DFT results

Crystal & Symmetry & System & Functional & Result \\
\hline
Hf$_{2}$N$_{5}$Ti$_{2}$Zr & I4/mmm & - & DFT (r2SCAN) & D$_{calc}$ 9.28 g/cm³; energy relative to competing phases 69 meV per atom; atomisation energy per atom 7.05 eV per atom; electronic density of states at the Fermi level N(E$_{F}$) 0.39 per eV per atom \\
O$_{12}$Si$_{3}$W$_{2}$ & R$\bar{3}$c & - & r2SCAN0 & ΔH$_{f}$ -2.62 eV per atom \\
Cu2MoO4 & P-1 & temperature: 300 & hybrid DFT (HSE06) & BTE-predicted c-direction phonon thermal conductivity κ$_{ph}$ at 300 K in HSE06 1.12 W/(m·K) \\
Ti2VWC4 & I-4m2 & - & DFT (r2SCAN) & ΔH$_{f}$ -0.65 eV per atom \\
CdCs$_{2}$Te$_{2}$ & Ibam & - & r2SCAN+rVV10 & mean atomic volume 44.9 Å^3/atom \\
B$_{3}$MoOs & P6$_{3}$mc & - & DFT (r2SCAN) & ΔH$_{f}$ -0.27 eV per atom \\
MgS$_{3}$Zn$_{2}$ & I$\bar{4}$m2 & - & r2SCAN+rVV10 & total magnetic moment per atom 0.00 μB per atom \\
AlIr$_{2}$O$_{6}$ & P4$_{2}$/mnm & spin-orbit: if heavy & the Boltzmann equation for a metal (r2SCAN, scaled by Ziman's formula, with PBEsol's spin-orbit correction) & r2SCAN Ziman electron-phonon resistivity at 77 K, SOC-corrected where applicable 2.12 μΩ·cm \\
CsCl-type AlRh & - & - & phonons alone in PBEsol, at 300 K, with spin-orbit coupling & phonon-limited electrical resistivity at 300 K including spin-orbit coupling 4.45 μΩ·cm; electron mean free path λ at 300 K (with SOC) 54.3 nm \\
HgBS & R-3m & - & r2SCAN+rVV10 & mean atomic volume 17.5 Å^3/atom \\
BiTe$_{2}$Y$_{3}$ & Immm & - & r2SCAN+rVV10 & mean atomic volume 29.7 Å^3/atom \\
Mg2Mn3O8 & C2/m & - & DFT (r2SCAN) & compression modulus 155 GPa \\